plasma-free ALD of Rh metal on Rh(111) with [RhCl(PF₃)₂]2 and H₂O₂, doses: 10 Pa for 2 s then 100 Pa for 10 s, with 5 s purges / a mean-field microkinetic model on r2SCAN+rVV10//rev-vdW-DF2 (worse than guessing on published processes) (remark: this model missed its lab check; the slab's lower magnetic state isn't used; no growth of Rh; that may be false, as this functional puts deposition too far uphill) / net Rh loading per cycle at T = 100 °C: 0.00 atoms/nm²